Q: What does PET-MAD-S 1.6 (machine-learned potential) give for cubic ZnSn3Te4 (Pm-3m) (remark: doubtful: the cell and its end members may not have kept one structure)?
A: The mixing enthalpy with respect to Fm-3m SnTe and Fm-3m ZnTe is 44.02 meV atom⁻¹.